First-principles data

Task: estimate the rev-vdW-DF2//r2SCAN+rVV10 result for the removal of one surface atom as CCl4(g) on 4H-SiC(11-20) with 14.9 HCl nm⁻² adsorbed on the initially clean surface (cell area 1.07 nm²) (remark: not checked against measurements; a rebuilt layer, which a real surface needn't reach; an upper bound).
Answer: lowest removal energy found among the sites, with any ligands supplied by the surface 7.45 eV

Q: What does rev-vdW-DF2//r2SCAN+rVV10 give for the removal of one surface atom as NF3(g) on F-covered cubic TaN(100) at a coverage of 10.4 F atoms/nm², starting from the clean surface (cell area 0.77 nm²) (remark: not checked against measurements; an upper bound; r2SCAN+rVV10's magnetism here may be an artefact; the starting surface has a lower form)?
A: The lowest removal energy found among the sites, with any ligands supplied by the surface is 13.40 eV.

Q: What does r2SCAN+rVV10 give for the removal of one surface atom as In(g) on initially bare InP(110), after adsorbing 4.1 N per nm² (1.47 nm² cell) (remark: not checked against measurements; a rebuilt layer, which a real surface needn't reach; an upper bound)?
A: The lowest removal energy found among the sites, with any ligands supplied by the surface is 3.73 eV.

Task: estimate the r2SCAN+rVV10 result for the removal of one surface atom as WO2Cl2(g) on initially bare WO3(001) (monoclinic phase), 5.5 O/nm² exchanged, 2 Cl in for every O out (cell area 1.08 nm²) (remark: not checked against measurements; a rebuilt layer, which a real surface needn't reach; an upper bound).
Answer: lowest removal energy found among the sites, with any ligands supplied by the surface 2.99 eV

Q: What does RPBE//r2SCAN+rVV10 give for the removal of one surface atom as Rh(g) on I-covered Rh(100) at a coverage of 3.5 I atoms/nm², starting from the clean surface (cell area 1.15 nm²) (remark: not checked against measurements; an upper bound; r2SCAN+rVV10's magnetism here may be an artefact)?
A: The lowest removal energy found among the sites, with any ligands supplied by the surface is 5.37 eV.

Task: estimate the HSE06//r2SCAN+rVV10 result for the removal of one surface atom as GaF3(g) on GaN(10-10), with one NH2 on each top Ga and one H on each top N, after adsorbing 4.1 HF per nm² (0.99 nm² cell) (remark: not checked against measurements; an upper bound).
Answer: lowest removal energy found among the sites, with any ligands supplied by the surface 4.71 eV

Task: estimate the rev-vdW-DF2//r2SCAN+rVV10 result for the removal of one surface atom as Ru(g) on F-covered Ru(10-10) at a coverage of 1.1 F atoms/nm², starting from the clean surface (cell area 0.92 nm²) (remark: not checked against measurements; an upper bound; its electronic state is in doubt; r2SCAN+rVV10's magnetism here may be an artefact).
Answer: lowest removal energy found among the sites, with any ligands supplied by the surface 8.19 eV

Q: What does RPBE//r2SCAN+rVV10 give for the removal of one surface atom as AuF2(g) on F-covered Au(100) at a coverage of 8.9 F atoms/nm², starting from the clean surface (cell area 1.34 nm²) (remark: not checked against measurements; a rebuilt layer, which a real surface needn't reach; an upper bound)?
A: The lowest removal energy found among the sites, with any ligands supplied by the surface is 1.08 eV.